Crystal & Space group & Case & Theory & Ionization energy [eV] \\
\hline
orthorhombic Sr₂PtO₄ (001) & Pbca & - & r2SCAN meta-GGA & 2.94 \\
Cu2B2O5 & C2/m & (100) surface & r2SCAN+U+rVV10 & 7.01 \\